First-principles data

Crystal & Space group & System & Functional & Result \\
\hline
Ru4 Ti3 Zr1 & Pmmm & using the Ti3NbRu4 cell parameters & HSE06 hybrid DFT & electronic DOS in a window of about ±0.2 eV centered on the Fermi energy 0.177 states/eV per atom \\
AlVO4 & Fd-3m & - & PET-MAD-S 1.6 (machine-learned potential) & bulk modulus 199 GPa \\